* trigonal thallium hexafluorogermanate (P-3m1, trigonal): r2SCAN average electron effective mass 0.56 m_0
* AgScCr2O8 (I-4m2): r2SCAN average electron effective mass 1.50 m_0
* monoclinic YCr4Cm3O12 (Pm, monoclinic): r²SCAN+U average electron effective mass 1.30 m_0
* SrCaPbCl6 (P42nm): r²SCAN+rVV10 average electron effective mass 4.50 m_0
* monoclinic C7H8ClNO2 (P21/c, monoclinic): r²SCAN+rVV10 average electron effective mass 2.90 m_0
* rhombohedral NaLi2AlH6 (R3, rhombohedral): r2SCAN average electron effective mass 0.52 m_0
* monoclinic K3In4Br8 (C2/m, monoclinic): r²SCAN+rVV10 average electron effective mass 4.70 m_0
* tetragonal BaLaFeNbO6 (I-4, tetragonal): r²SCAN+U average electron effective mass 2.40 m_0